First-principles data

With RPBE on rescaled r²SCAN geometries, we obtain for an isolated [110] nanowire with a diameter of 0.45 nm, made of columbium (space group Im3̄m) (4 atoms/cell) (remark: this method missed its lab check on elements' work functions; run without spin, though it may be magnetic) a Φ of 3.43 eV. With PBEsol on rescaled r²SCAN geometries, we obtain for an isolated [100] nanowire with a diameter of 1.21 nm, made of elemental rhodium (space group Fm3̄m) (32 atoms/cell) (remark: this method missed its lab check on elements' work functions) a Φ of 4.66 eV. Calculations on C₂H₅ adlayer on Al-terminated Al₃Ti(110) (1.4 nm² surface supercell) with rev-vdW-DF2 yield a work function of the adsorbate-covered surface at 5.0 per nm² of 4.43 eV, a work function of the adsorbate-covered surface at 5.7 per nm² of 4.45 eV and a work function of the adsorbate-covered surface at 6.4 per nm² of 4.30 eV. Calculations on a pseudomorphic Al overlayer on Ta(100) (1 ML film) with r²SCAN+rVV10 yield an electron work function of 3.84 eV, a d_min(first layer–Ta_sub) of 2.73 Å, a net atomic charge from Bader analysis, per first-layer atom of 0.08 e and an absolute value of the Hirshfeld-projected spin moment per atom, top layer of 0.00 Bohr magnetons.